Simulation summary

| Formula | Case | Functional | Remark | Result |
|---|---|---|---|---|
| bare NiAl(110) | surface Al atom (bonded to 6 Ni and 3 Al, and to F of the adsorbate; 0.2 Å above the adsorbate-free surface's top heavy atom; one of 4 alike) beside intact adsorbed WF6, coverage 1.08 per nm² | r2SCAN ΔSCF on r2SCAN+rVV10 geometries | its lab check passed, but had no case like this; partly dissociated, with a bond stretched by over 18%; may be in another magnetic state; its calibration, in a metal, may not carry over; at best metastable, as a reacted form is lower | core-level Al 2p3/2 binding energy (from the Fermi level, calibrated to one measured line) 72.81 eV |
| pristine (0001) facet of α-phase Al2O3 | surface Al atom (bonded to 3 O, and to Cl of the adsorbate; 0.4 Å above the adsorbate-free surface's top heavy atom; one of 2 alike) beside the adsorbed product of the step HfCl4 → HfCl3* + Cl*, coverage = 0.73/nm2 | r2SCAN ΔSCF on r2SCAN+rVV10 geometries | its lab check passed, but had no case like this; its calibration, in a metal, may not carry over; the product may have lower forms | core-level Al 2p3/2 binding energy (from the vacuum level of the adsorbate-free surface, calibrated to one measured line) 78.72 eV |